We ran r2SCAN on the (101) surface of Ni2Cu [I41/amd] (10.3 Å film) and found that its work function is 4.6 eV.